Simulation summary

When S on O's site next to a vacancy of O in wurtzite ZnO (P63mc) (charge 0, Cs symmetry) is calculated with HSE06 at r2SCAN's lattice, the mean distance from S to 4 Zn neighbours (for the defect's S) is 2.256 Å.